r2SCAN meta-GGA predicts that CuAlGe₂P₄ in No. 82 has a calculated minimum direct energy gap of 1.27 eV.
r2SCAN meta-GGA gives Rb3Ca2VMo2O12 in C2/c an average volume per atom of 19 A^3/atom.